DFT results

We ran r2SCAN+SOC on CsRhSeS [R3m] (remark: doubtful: it includes the strain energy of another functional's geometry) and found that its alloy formation enthalpy from the R3̄m parent compounds CsRhSe₂ and CsRhS₂ is 5.191 meV/atom.